DFT results

| crystal | space group | system | functional | result |
|---|---|---|---|---|
| SrY2P | R-3m | - | DFT-PBEsol | lowest zone-center optical phonon frequency (negative if imaginary) 30.16 cm-1; phonon-induced electrical resistivity parallel to the basal plane at 300 K 49.46 micro-ohm cm; c-axis electron-phonon resistivity at 300 K 106.6 micro-ohm cm; electron-phonon coupling constant λ 0.318; electron mean free path (EMFP) at 300 K 4.205 nm |
| SnSi5 | I-4m2 | [110] axis strained uniaxially by +3.6% | r²SCANh | computed energy band gap 0.75 eV |